First-principles data

| formula | case | method | remark | result |
|---|---|---|---|---|
| amorphous Ga$_2$O$_3$ | Ga atom (neighbours O at 1.83, 1.83, 1.87 and 1.88 Å; nearest metal Ga at 2.91 Å; 2.17 Å from the defect) at an O vacancy (charge +2; the missing O was bonded to 4 Ga; nearest metals Ga at 2.1 Å, Ga at 2.2 Å, Ga at 2.3 Å, Ga at 2.4 Å and Ga at 3.3 Å) | LAK on r2SCAN geometries | such values missed their lab check; a learned potential made the glass | C_Q (e²qQ/h) of ⁷¹Ga 28.9 MHz; EFG asymmetry parameter η 0.68 |
| amorphous oxide with a metal composition of In:Ga:Zn = 2:2:1 | Ga atom (neighbours O at 1.83, 1.89, 1.95 and 2.01 Å; H at 1.82 Å; nearest metal In at 3.03 Å; 1.82 Å from the defect) at interstitial H (charge -1; as H on metal; nearest metals Ga at 1.8 Å, In at 1.9 Å, Ga at 2.8 Å, In at 3.1 Å and In at 3.3 Å) | LAK on r2SCAN geometries | such values missed their lab check; a learned potential made the glass; usually not the lowest form at this charge | C_Q (e²qQ/h) of ⁷¹Ga 10.8 MHz; EFG asymmetry parameter η 0.73 |
| amorphous oxide with a metal composition of In:Ga:Zn = 4:2:3 | Ga atom (bonded to 5 O; 3.68 Å from the defect) at an O vacancy (charge 0; the missing O was bonded to 2 In and 2 Zn; nearest metals In at 1.7 Å, In at 2.2 Å, Zn at 2.2 Å, Zn at 2.6 Å and In at 3.4 Å) | r²SCAN | such values missed their lab check; a learned potential made the glass | C_Q (e²qQ/h) of ⁷¹Ga 15.9 MHz; EFG asymmetry parameter η 0.55 |
| a-GaZnO (Ga:Zn = 1:1) | Ga atom (bonded to 4 O; 3.18 Å from the defect) at interstitial H (charge +1; as a hydroxyl; nearest metals Ga at 2.2 Å, Zn at 2.4 Å, Zn at 2.5 Å, Zn at 2.6 Å and Ga at 2.7 Å) | LAK on r2SCAN geometries | such values missed their lab check; a learned potential made the glass | C_Q (e²qQ/h) of ⁷¹Ga -15.8 MHz |
| amorphous In-Ga-Zn oxide (In:Ga:Zn = 1:3:2) | Ga atom (bonded to 4 O at 1.85 to 1.88 Å), defect-free, quenched sample 5 | HSE06 on r2SCAN geometries | such values missed their lab check; a learned potential made the glass; the sign means little, as η is near 1 | C_Q (e²qQ/h) of ⁷¹Ga 12.4 MHz |
| a-GaZnO (Ga:Zn = 5:1) | Ga atom (bonded to 5 O; 3.82 Å from the defect) at interstitial H (charge -1; as a hydroxyl; nearest metals Ga at 2.4 Å, Ga at 2.4 Å, Zn at 2.9 Å, Ga at 2.9 Å and Ga at 3.3 Å) | HSE06 on r2SCAN geometries | such values missed their lab check; a learned potential made the glass; metals trap two of the electrons, and in HSE06 such forms are almost never as stable as charge +1 | C_Q (e²qQ/h) of ⁷¹Ga 10.5 MHz |
| amorphous InGaZnO4 (cooled at 270 K/ps) | Ga atom (bonded to 4 O; 3.00 Å from the defect) at interstitial H (charge -1; as H on metal; nearest metals Zn at 1.6 Å, In at 2.1 Å, Ga at 2.3 Å, Ga at 2.9 Å and Ga at 3.0 Å) | LAK on r2SCAN geometries | such values missed their lab check; a learned potential made the glass; usually not the lowest form at this charge | C_Q (e²qQ/h) of ⁷¹Ga -21.3 MHz |
| amorphous oxide with a metal composition of In:Ga:Zn = 3:1:1 | Ga atom (with a share of the trapped electrons; neighbours O at 1.78, 1.92 and 2.02 Å; nearest metal Ga at 2.34 Å; 3.4 Å from the defect) at interstitial H (charge -1; as a hydroxyl; nearest metals Ga at 2.5 Å, In at 2.7 Å, In at 3.0 Å, In at 3.0 Å and In at 3.3 Å) | r²SCAN | such values missed their lab check; a learned potential made the glass; it may ionize in a larger cell; metals trap two of the electrons, and in HSE06 such forms are almost never as stable as charge +1; includes a lasting rearrangement of the glass | C_Q (e²qQ/h) of ⁷¹Ga -38.4 MHz; EFG asymmetry parameter η 0.50 |
| amorphous Ga-Zn oxide (Ga:Zn = 2:1) | Ga atom (bonded to 4 O; 3.26 Å from the defect) at an O vacancy holding one H (charge +1; as H on metal; the missing O was bonded to 3 Ga; nearest metals Ga at 1.8 Å, Ga at 2.0 Å, Ga at 2.3 Å, Zn at 3.2 Å and Ga at 3.3 Å) | r²SCAN | such values missed their lab check; a learned potential made the glass | C_Q (e²qQ/h) of ⁷¹Ga 13.3 MHz; EFG asymmetry parameter η 0.88 |
| amorphous In-Ga-Zn oxide (In:Ga:Zn = 4:1:1) | Ga atom (bonded to 4 O at 1.79 to 1.87 Å), defect-free, quenched sample 1 | r2SCAN with semicore states | such values missed their lab check; a learned potential made the glass | C_Q (e²qQ/h) of ⁷¹Ga 13.7 MHz |
| amorphous oxide with a metal composition of In:Ga:Zn = 1:2:1 | Ga atom (bonded to 4 O at 1.83 to 1.86 Å), pristine, quenched model 3 | HSE06 on r2SCAN geometries | such values missed their lab check; a learned potential made the glass | C_Q (e²qQ/h) of ⁷¹Ga 10.5 MHz |
| amorphous oxide with a metal composition of In:Ga:Zn = 3:1:2 | Ga atom (bonded to 5 O; to 4 O without the defect; 3.38 Å from the defect) at interstitial H (charge -1; as H on metal; nearest metals Zn at 1.7 Å, In at 1.9 Å, Ga at 2.4 Å, Zn at 3.2 Å and In at 3.3 Å) | LAK on r2SCAN geometries | such values missed their lab check; a learned potential made the glass; usually not the lowest form at this charge | C_Q (e²qQ/h) of ⁷¹Ga 15.2 MHz |
| amorphous oxide with a metal composition of In:Ga:Zn = 2:1:2 | Ga atom (bonded to 6 O; 3.96 Å from the defect) at an O vacancy (charge 0; the missing O was bonded to 1 In and 2 Ga; nearest metals Ga at 1.2 Å, In at 1.9 Å, Ga at 2.1 Å, Ga at 3.3 Å and Zn at 3.4 Å) | LAK on r2SCAN geometries | such values missed their lab check; a learned potential made the glass; it may ionize in a larger cell | C_Q (e²qQ/h) of ⁷¹Ga 12.4 MHz |
| a-GaZnO (Ga:Zn = 1:2) | Ga atom (bonded to 4 O; 2.62 Å from the defect) at interstitial H (charge -1; as a hydroxyl; nearest metals Zn at 2.3 Å, Zn at 2.4 Å, Ga at 2.6 Å, Ga at 2.6 Å and Ga at 2.9 Å) | r²SCAN | such values missed their lab check; a learned potential made the glass; metals trap two of the electrons, and in HSE06 such forms are almost never as stable as charge +1 | C_Q (e²qQ/h) of ⁷¹Ga -10.1 MHz; EFG asymmetry parameter η 0.86 |
| amorphous In-Ga-Zn oxide (In:Ga:Zn = 1:1:4) | Ga atom (bonded to 4 O at 1.82 to 1.88 Å) (the higher in coupling of 2 such), defect-free, quenched sample 4 | r²SCAN | such values missed their lab check; a learned potential made the glass | C_Q (e²qQ/h) of ⁷¹Ga 13.3 MHz; EFG asymmetry parameter η 0.58 |
| a-InGaO (In:Ga = 1:1) | Ga atom (bonded to 4 O at 1.84 to 1.85 Å), pristine, quenched model 4 | r²SCAN | such values missed their lab check; a learned potential made the glass | C_Q (e²qQ/h) of ⁷¹Ga -9.4 MHz; EFG asymmetry parameter η 0.23 |